Formula & Space group & System & Theory & Density of electronic states g(E) within roughly 0.4 eV on either side of the Fermi level [states/eV per atom] & Strain energy [meV/atom] & Uniaxial stress (+ tensile, − compressive) [GPa] \\
\hline
SnWS$_{4}$ & No. 74 & uniaxially strained by +1% along [010] & r2SCAN meta-GGA & 0.358 & 0.285 & 0.392 \\